Task: estimate the HSE06 result for K2SnSi3O9 in R3.
Answer: calculated band gap 6.0 eV

Q: What does HSE06 give for In₂F₃ (indium fluoride) in C2/m?
A: The calculated least direct gap is 2.67 eV and the calculated band gap with spin-orbit coupling is 1.71 eV.

Q: What does r2SCAN+rVV10 give for BiLa₄Se₂Te in P2/m?
A: The mean Bader basin volume (La) is 24.3 Å³, the mean Bader basin volume (Bi) is 44.6 Å³, the mean Bader basin volume (Te) is 42.2 Å³ and the mean Bader basin volume (Se) is 33.8 Å³.

Q: What does r2SCAN give for BaCa₂RuO₅ (barium calcium ruthenium oxide) in Immm?
A: The plasma frequency is 1.82 eV, the rms Fermi velocity is 4.22 ×10⁵ m/s, the resistivity times mean free path is 62.3 ×10⁻¹⁶ Ω m², the lowest plasma frequency is 0.11 eV, the highest plasma frequency is 3.15 eV and the resistivity times mean free path along best axis is 20.9 ×10⁻¹⁶ Ω m².

Task: estimate the r2SCAN+rVV10 result for LaRuSb₂ (lanthanum ruthenium antimonide) in P4/nmm.
Answer: electrons per atom (filled shells, Sb 5s) 1.6, band centre from the Fermi level (filled shells, Sb 5s) -9.53 eV, electrons per atom (filled shells, Sb 5p) 3.3 and band centre from the Fermi level (filled shells, Sb 5p) -3.05 eV

Task: estimate the r2SCAN result for intermetallic HfAuZn₂ in F4̄3m.
Answer: mean interband ε2 from 800 to 2500 nm 14

Q: What does r2SCAN give for intermetallic Mg₂Pt₂Zn₃ in C2/m?
A: The elastic constant (C44) is 52.7 GPa, the elastic constant (C55) is 30.4 GPa, the elastic constant (C66) is 34.5 GPa, the elastic constant (C15) is -0.3 GPa, the elastic constant (C25) is 9.9 GPa and the elastic constant (C35) is 18.5 GPa.

Q: What does r2SCAN shifted to the HSE06 gap give for intermetallic Cs₃RbZn₂Sn₂ in Pm?
A: The refractive index at 589 nm (at 16° from c) is 2.98, the refractive index at 589 nm (along b) is 3.79 and the refractive index at 589 nm (at 37° from a) is 4.24.